single N-for-O substitution in a low-density model of amorphous InGaZnO$_{4}$ at 5.53 g/cm³, charge +1, as N bonded to an O, with O bonded to Zn at 2.04 Å, Zn at 2.06 Å, and N bonded to Ga at 1.91 Å, Zn at 1.93 Å, Zn at 2.01 Å by r2SCAN meta-GGA (remark: a learned potential made the glass) => d(O–N) 1.517 Å, harmonic wavenumber of the highest localised defect vibration (host immobilised) 783 1/cm, Bader charge on that O atom -0.87 e, Bader charge on that N atom -0.89 e